[r2SCAN+U] orthorhombic O24 Os1 Ti11 [C222, orthorhombic]: elastic shear modulus = 62 GPa, Young's modulus = 169 GPa
[r2SCAN meta-GGA] monoclinic Al3 Ge2 Pt6 Si1 [P21, monoclinic]: elastic shear modulus = 67 GPa, Young's modulus = 177 GPa
[r2SCAN meta-GGA] tetragonal Be4 Cd1 Se8 Zn3 [P-42m, tetragonal]: elastic shear modulus = 36 GPa, Young's modulus = 92 GPa
[r2SCAN meta-GGA] NiW4S8 [P63mc]: elastic shear modulus = 56 GPa, Young's modulus = 139 GPa
[r2SCAN meta-GGA] triclinic Au1 Cs2 N12 Ti9 [P-1, triclinic]: elastic shear modulus = 33 GPa, Young's modulus = 83 GPa
[r2SCAN meta-GGA] trigonal Mo1 Ti1 V1 [P3m1, trigonal]: elastic shear modulus = 60 GPa, Young's modulus = 161 GPa
[r2SCAN meta-GGA] Cs2NaYH3F3 [R-3m]: elastic shear modulus = 13 GPa, Young's modulus = 32 GPa
[r2SCAN+U] rhombohedral Mn2 O6 Sc1 Ta1 [R3, rhombohedral]: elastic shear modulus = 59 GPa, Young's modulus = 158 GPa
[r2SCAN+rVV10] 1T-molybdenum(IV) sulfide: elastic shear modulus = 38 GPa, Young's modulus = 92 GPa; vs experiment: MoS2 (phase not stated): Young's modulus = 270 GPa (ultrathin 2D layer)
[r2SCAN+U] tetragonal Ba1 K1 Ni1 O6 U1 [P4/nmm, tetragonal]: elastic shear modulus = 62 GPa, Young's modulus = 157 GPa
[r2SCAN meta-GGA] hexagonal Ga3 Y1 [P63/mmc, hexagonal]: elastic shear modulus = 46 GPa, Young's modulus = 116 GPa
[r2SCAN+rVV10] tetragonal Ca2 Hg1 N2 [I4/mmm, tetragonal]: elastic shear modulus = 49 GPa, Young's modulus = 124 GPa
[r2SCAN meta-GGA] orthorhombic Co4 Ge2 Si2 Zr3 [Immm, orthorhombic]: elastic shear modulus = 110 GPa, Young's modulus = 268 GPa
[r2SCAN meta-GGA] Hf3Au4Sn4 [I-42m]: elastic shear modulus = 44 GPa, Young's modulus = 115 GPa
[r2SCAN meta-GGA] tetragonal Ge3 Ir3 Sr1 [I4/mmm, tetragonal]: elastic shear modulus = 50 GPa, Young's modulus = 129 GPa
[GGA-PBEsol] tetragonal Mg2 N5 Zr3 [I4/mmm, tetragonal]: elastic shear modulus = 161 GPa, Young's modulus = 389 GPa
[r2SCAN meta-GGA] rhombohedral Al1 Cr1 F6 [R-3, rhombohedral]: elastic shear modulus = 56 GPa, Young's modulus = 117 GPa
[r2SCAN meta-GGA] tetragonal Al2 Au2 Pr1 [P4/nmm, tetragonal]: elastic shear modulus = 44 GPa, Young's modulus = 117 GPa
[r2SCAN meta-GGA] cubic As4 O12 Si3 [I-43d, cubic]: elastic shear modulus = 32 GPa, Young's modulus = 67 GPa
[r2SCAN+D4] orthorhombic B1 Cu2 Pt3 [Cmcm, orthorhombic]: elastic shear modulus = 58 GPa, Young's modulus = 160 GPa
[r2SCAN meta-GGA] tetragonal F12 Mg3 Rh2 [P-421m, tetragonal]: elastic shear modulus = 27 GPa, Young's modulus = 74 GPa
[r2SCAN meta-GGA] K2Au3Te3 [P63/mcm]: elastic shear modulus = 11 GPa, Young's modulus = 28 GPa
[r2SCAN meta-GGA] tetragonal Ga4 Ir2 K1 Pt1 [P4/mmm, tetragonal]: elastic shear modulus = 33 GPa, Young's modulus = 91 GPa
[r2SCAN+rVV10] triclinic Al1 As8 Na9 Ti3 [P1, triclinic]: elastic shear modulus = 10 GPa, Young's modulus = 28 GPa
[r2SCAN+U] cubic F6 Fe1 Li1 Rb2 [Fm-3m, cubic]: elastic shear modulus = 23 GPa, Young's modulus = 59 GPa
[r2SCAN meta-GGA] pyrochlore dysprosium dititanate: elastic shear modulus = 113 GPa, Young's modulus = 286 GPa
[r2SCAN+rVV10] tetragonal Cl5 Cs6 I1 [P4/mmm, tetragonal]: elastic shear modulus = 12 GPa, Young's modulus = 30 GPa
[r2SCAN meta-GGA] Ni2Cd3Si [Fd-3m]: elastic shear modulus = 57 GPa, Young's modulus = 148 GPa
[r2SCAN+rVV10] tetragonal Hg1 Mg2 Se4 Zn1 [I-42m, tetragonal]: elastic shear modulus = 18 GPa, Young's modulus = 49 GPa
[r2SCAN meta-GGA] YSi2 [Cmcm]: elastic shear modulus = 57 GPa, Young's modulus = 141 GPa
[r2SCAN meta-GGA] rhombohedral Hf20 Se12 Sr1 [R-3m, rhombohedral]: elastic shear modulus = 69 GPa, Young's modulus = 173 GPa
[r2SCAN+D4] trigonal Hf2 Se6 Zr1 [P-3m1, trigonal]: elastic shear modulus = 22 GPa, Young's modulus = 53 GPa